Computed values

According to PET-MAD-S 1.6 (machine-learned potential), FrRb3I4 (Cmmm) has a volume of 54 Å³/atom.
At the SevenNet-l3i5 (machine-learned potential) level, rhombohedral PtCdH6 (R-3) (at the lattice parameters of PdPtH6) shows a lowest optical phonon at the zone centre (negative if imaginary) of 51.46 cm⁻¹.
According to PBEsol, tetragonal ZnLa2O2 (I4/mmm) has a volume of 21 Å³/atom.
According to rMS-RPBEl, tetragonal ScLiK2I2Br4 (I4/m) ((110) biaxial strain, ε = -1.5%) has a calculated band gap of 3.3 eV.